We ran HSE06 on Sr$_6$HfO$_8$ (Fm$\bar{3}$m) and found that its computed widest gap near the Fermi level is 5.269 eV and its computed gap between filled and empty levels is 5.269 eV.
When a Na atom occupying an Ag lattice site ($\mathrm{Na_{Ag}}$) in Ag$_3$VTe$_4$ (P$\bar{4}$3m) (1 in every 12 substituted) is calculated with PBEsol, the computed widest gap near the Fermi level is 0.305 eV and the computed gap between filled and empty levels is 0.305 eV.